Calculations on PbBi2O6 (space group #162) with HSE06 hybrid DFT yield a calculated minimum vertical gap between the valence and conduction bands of 1.88 eV. Calculations on KLaSiS4 (space group #4) with HSE06 hybrid DFT yield a calculated VBM–CBM gap of 3.6 eV. Calculations on Ga3AlSbAs3 (space group #186) with the study of doping limits (r²SCAN+rVV10, against HSE06's band edges) yield a p-type pinning energy relative to the VBM of -0.88 eV and an upper limit of the Fermi level under n-type doping, measured down from the CBM of -0.03 eV. With r²SCAN+rVV10, we obtain for 2H-AgGaO2 (space group #194) a ρ of 7.35 g/cm³, an E_compound − E_competing phases of -67 meV/atom and a cohesive energy of 4.44 eV atom⁻¹.